First-principles data

Calculations on Al$_8$Fe$_4$Th in I4/mmm, tetragonal with MACE-MPA-0 (machine-learned potential) yield a second-order elastic constant C$_{44}$ of 59.03 GPa, a ν (Hill average) of 0.237, a longitudinal sound speed in the polycrystalline material of 6.162 km s⁻¹, a transverse wave speed c$_T$ in a polycrystalline solid of 3.619 km s⁻¹ and a θ$_D$ from elastic constants of 484.1 K.
Calculations on Cd$_4$CaSrSb$_4$ in P$\bar{3}$m1, trigonal ((0001) biaxial strain, ε = -0.5%) with MACE-MPA-0 (machine-learned potential) yield an energy relative to the unstrained structure of 0.377 meV atom⁻¹ and an average in-plane stress (tensile positive) of -0.396 GPa.
With HSE06@PBE, we obtain for InGa3Al2P6 in Pm (+1.5% uniaxial strain along [010]) a calculated min. direct gap of 2.225 eV.
With PET-OMAD-S (machine-learned potential), we obtain for MoZrS$_5$ in Pm, monoclinic an average volume per atom of 22 Å^3/atom.
With PBE, we obtain for Ge5C7 in P3m1 a N(E) within ~0.4 eV of E$_F$ of 0.142 states/eV per atom.
With PBE, we obtain for AlInSc$_6$N$_8$ in Pmmm, orthorhombic (under uniaxial strain of +0.75% in the [100] direction) a hole conductivity effective mass (directional harmonic mean) of 0.368 m₀, an energy relative to the unstrained structure of 0.662 meV atom⁻¹ and a longitudinal stress in uniaxial tension (+) or compression (−) of 2.626 GPa.
With PET-OMat-S (machine-learned potential), we obtain for ZnHgSe$_2$ in P3m1, trigonal an enthalpy of formation of -0.4 eV/atom.
Calculations on HfTiSi4 in F222 with PET-OMat-S (machine-learned potential) yield an arithmetic mean of the Voigt and Reuss shear moduli of 90.92 GPa and an aggregate Young's modulus Y (VRH) of 222.4 GPa.
Calculations on In$_2$Ni$_3$Au in P$\bar{6}$m2, hexagonal with PBEsol yield an enthalpy of formation of 0.0 eV/atom.
Calculations on cubic double perovskite Sr2CdWO6 in Fm-3m with r²SCAN yield a volumetric mass density of 6.770 g/cc, an average nearest-neighbor distance of 2.138 Å, an a-axis length of 8.227 Å and a closest interatomic contact involving tungsten of 1.907 Å.
Calculations on Al$_3$YN$_4$ in Cmmm, orthorhombic ((001) biaxial strain, ε = -1.5%) with PBE yield a lowest zone-center optical phonon frequency (negative if imaginary) of 154.2 1/cm and an ε$_∞$ (isotropic average) of 6.831.
Calculations on RhLiRb$_2$Br$_6$ in P$\bar{3}$m1, trigonal with PET-MAD-S 1.6 (machine-learned potential) yield a bulk elastic modulus of 13 GPa.
Calculations on La2FeScO6 in R-3 with CHGNet 0.3.0 (machine-learned potential) yield a lowest zone-center optical phonon frequency (negative if imaginary) of -50.82 1/cm.
With PBE+U, we obtain for TlLuSe$_2$ in R$\bar{3}$m, rhombohedral a calculated band gap E$_g$ of 0.9 eV.
Calculations on CdCo5O6 in P3m1 (at 8 GPa) with PBE yield an a-axis length of 3.186 Å, a lattice parameter c of 16.04 Å, a volumetric mass density of 5.926 g/cc, an average nearest-neighbor distance of 1.945 Å and an average of the 4 shortest interatomic distances from the Co site of 1.935 Å.
Calculations on CaCdMg$_2$O$_4$ in Cm, monoclinic with PBEsol yield an enthalpy of formation of -2.3 eV/atom.